First-principles data

amorphous Si$_3$N$_4$ slab terminated by NH$_2$ (4.3 nm⁻²) and NH (4.3 nm⁻²), C atom (in a molecule with no bond to the surface; bonded to H and 2 C; one of 5 alike) of intact adsorbed aniline, coverage 0.86 per nm²
functional: HSE06 ΔSCF on r2SCAN+rVV10 geometries
remark: its lab check passed, but had no case like this; one small patch, and a learned potential made the glass; the surface is metastable, as it has a lower form
C 1s binding energy (referenced to the vacuum level of the adsorbate-free surface, calibrated to one measured line): 288.65 eV

α-cristobalite SiO$_2$(101) slab terminated by 2.4 Me3SiO and 2.4 OH groups per nm² of surface, C atom (in a molecule with no bond to the surface; bonded to 2 O and C) of intact adsorbed tBuCOOH, coverage 0.61 per nm²
functional: HSE06 ΔSCF on r2SCAN+rVV10 geometries
remark: its lab check passed, but had no case like this; one of several forms of this termination; at best metastable, as a reacted form is lower
C 1s binding energy (referenced to the vacuum level of the adsorbate-free surface, calibrated to one measured line): 293.97 eV

OH-terminated amorphous Al$_2$O$_3$ (7.2 OH nm⁻²), C atom (bonded to 3 H and N; one of 6 alike) of intact adsorbed ZrCp(NMe2)3, coverage 0.45 per nm²
functional: PBEsol ΔSCF on r2SCAN+rVV10 geometries
remark: its lab check passed, but had no case like this; one small patch, and a learned potential made the glass; the surface is metastable, as it has a lower form; at best metastable, as a reacted form is lower; a bond of the surface opens
C 1s binding energy (referenced to the vacuum level of the adsorbate-free surface, calibrated to one measured line): 290.79 eV